Simulation summary

PBEsol run on Mg2Zn3S4Se (R3m) finished: hole mass (harmonic mean over directions) = 0.399 m_e
PBE run on rhombohedral LiBiTi₂O₆ (R3, #146) finished: hole mass (harmonic mean over directions) = 1.974 m_e
PBE+D3(BJ) run on cubic CsO₄Cl (remark: doubtful) finished: hole mass (harmonic mean over directions) = 4.203 m_e
PW91 run on rhombohedral YGaN₂ (R3̄m, #166) finished: hole mass (harmonic mean over directions) = 0.695 m_e
GFN1-xTB (tight binding) run on tetragonal SnSi₄C₅ (I4̄m2, #119), (100) biaxial strain, ε = -0.75% finished: hole mass (harmonic mean over directions) = 0.800 m_e, energy relative to the unstrained cell = 1.866 meV/atom, mean in-plane stress, positive in tension = -3.428 GPa
non-SCC DFTB+LJ (tight binding) run on MoS2, sheet, +1.2% biaxial strain in its plane finished: hole mass (harmonic mean over directions) = 0.630 m_e, energy relative to the unstrained cell = 5.860 meV/atom, mean in-plane stress, positive in tension = 2.485 N/m
LDA run on monoclinic CTi₂O₆ (C2, #5) (remark: doubtful) finished: hole mass (harmonic mean over directions) = 3.284 m_e
PBEsol run on Ta3NbN4O4 (Cm) (remark: doubtful) finished: hole mass (harmonic mean over directions) = 1.144 m_e
TPSS run on triclinic GaTaO₄ (P1, #1) finished: hole mass (harmonic mean over directions) = 1.870 m_e
mBJ run on monoclinic Ga₂Cd₃SnO₈ (Cm, #8) (remark: doubtful) finished: hole mass (harmonic mean over directions) = 2.267 m_e
PBE run on Li3Bi (P63/mmc) finished: hole mass (harmonic mean over directions) = 0.230 m_e
r2SCAN run on orthorhombic HfSi₂O₆ (C222, #21) (remark: doubtful) finished: hole mass (harmonic mean over directions) = 2.273 m_e
PBEsol run on monoclinic TiSiO₄ (C2, #5) finished: hole mass (harmonic mean over directions) = 2.023 m_e, shear modulus (Hill average) = 14.22 GPa, Young's modulus (Hill average) = 31.05 GPa, Poisson's ratio (Hill average) = 0.092, longitudinal speed of sound in a polycrystal = 3.847 km/s
LDA run on monoclinic Sn₇ZnO₈ (Cm, #8), [100] axis strained uniaxially by +2% finished: hole mass (harmonic mean over directions) = 2.256 m_e
PBE run on orthorhombic ZrGeO₄ (Pmn2₁, #31) finished: hole mass (harmonic mean over directions) = 1.887 m_e
PBEsol run on monoclinic GeSi₂N₄ (P2₁/m, #11), P = 10 GPa finished: hole mass (harmonic mean over directions) = 1.110 m_e
PBEsol run on cubic GaAl₃N₄ (P4̄3m, #215), applied [001]–[110] shear of +1.8% (remark: doubtful) finished: hole mass (harmonic mean over directions) = 0.683 m_e
LDA run on monoclinic Sc₂GeSiO₇ (Cm, #8) (remark: doubtful) finished: hole mass (harmonic mean over directions) = 2.979 m_e
MS2 run on tetragonal K₂FCl (P4/mmm, #123) (remark: doubtful) finished: hole mass (harmonic mean over directions) = 4.445 m_e
GFN1-xTB (tight binding) run on SnC2Si9 (P3), +2% biaxial strain in the (0001) plane, other dimensions held finished: hole mass (harmonic mean over directions) = 0.874 m_e, energy relative to the unstrained cell = 12.21 meV/atom, mean in-plane stress, positive in tension = 5.141 GPa
PBEsol run on rhombohedral Ga₅P₂As₃ (R3m, #160), (0001) biaxial strain, ε = -4.5% finished: hole mass (harmonic mean over directions) = 0.159 m_e, energy relative to the unstrained cell = 53.40 meV/atom, mean in-plane stress, positive in tension = -9.258 GPa
PBE run on tetragonal Ba₄Hf₃ZrO₁₀S₂ (P4mm, #99) finished: hole mass (harmonic mean over directions) = 0.640 m_e
rVV10 run on monoclinic BaSrTi₂O₆ (Pm, #6), (100) biaxial strain, ε = +2.4% finished: hole mass (harmonic mean over directions) = 1.242 m_e
LDA run on Ag2GaAlS4 (Aem2) (remark: doubtful: the gap is so narrow that the bands may be inverted) finished: hole mass (harmonic mean over directions) = 0.839 m_e